DFT results

We ran RPBE on the Cl-decorated bcc Mo Σ11(332)[1-10] symmetric tilt GB (solute coverage of 1.07 nm⁻²) (remark: the same calculation in r2SCAN missed its lab check) and found that its strongest-binding-site segregation energy, relative to the most stable site in bulk Mo (negative if bound) is -1.46 eV.